[Boltzmann equation in r2SCAN] Be4GeSe4Si in R3m, rhombohedral, temperature: 300: mean phonon thermal conductivity at 300 K calculated with the r2SCAN functional = 50.7 W m-1 K-1, minimum principal component of κ_ph(300 K) from the BTE at the r²SCAN level = 39.78 W m-1 K-1, ratio of maximum to minimum directional lattice thermal conductivity at 300 K from the Boltzmann transport equation with the r2SCAN functional = 1.41, mean relative spectral width of the phonon modes at 300 K from Boltzmann transport theory at the r²SCAN level = 0.32 %, wave-like tunneling fraction of the lattice thermal conductivity at 300 K from the Boltzmann transport equation with r2SCAN = 0.30 %